Simulation summary

Compound; Symmetry; Functional; Remark; E_mix (ref. LiNbO₃ and LiTaO₃, both R3c) [meV per atom]
Li₂TaNbO₆ (lithium tantalum niobium oxide); R3, rhombohedral; GGA-PBE; doubtful: it includes the strain energy of another functional's geometry; 1.896